Simulation summary

DFT-r2SCAN gives trigonal Al3 As4 In3 Sb2 [P3m1] (biaxially strained by -1% in the (112̄0) plane) (remark: without LO-TO splitting) a top zone-centre optical mode of 375 1/cm.
AFQMC gives rhombohedral Ca1 F6 Pb1 [R3̄] a cohesive energy per atom of 4.187 eV/atom.
DFT-PBEsol gives tetragonal Au1 In1 Sn2 [P4mm] a lowest q = 0 optical phonon frequency ν_opt (minus sign if imaginary) of 27.95 1/cm.
DFT-PBEsol gives hexagonal Co1 Mo3 Rh2 [P6̄m2] an average volume per atom of 13.8 Å3/atom.
DFT-PBEsol predicts that orthorhombic Ba1 Br1 S1 [Immm] has an arithmetic mean of the Voigt and Reuss shear moduli of 7.69 GPa, a Hill-averaged Young's modulus of 20.93 GPa, a ν_VRH of 0.360, a longitudinal sound speed in the polycrystalline material of 2.939 km s⁻¹ and a polycrystalline shear wave velocity of 1.374 km s⁻¹.
DFT-PBEsol predicts that TiNbMoN3 [Cm] has an enthalpy of formation of -1.28 eV/atom.
DFT-PBEsol predicts that CaZn3Se3Te [R3m] (remark: doubtful: the cell is unstable against strain in DFT) has an elastic stiffness coefficient c11 of 56.87 GPa, an elastic stiffness coefficient c12 of 53.26 GPa, an elastic stiffness coefficient c13 of 31.65 GPa, an elastic stiffness coefficient c33 of 97.32 GPa and an elastic stiffness coefficient c44 of -112.2 GPa.
r²SCAN+rVV10 gives Cu2HgSnSe2Te2 [Fmm2] a mean density of states in a window of roughly ±0.2 eV centred on EF of 0.078 states/eV per atom.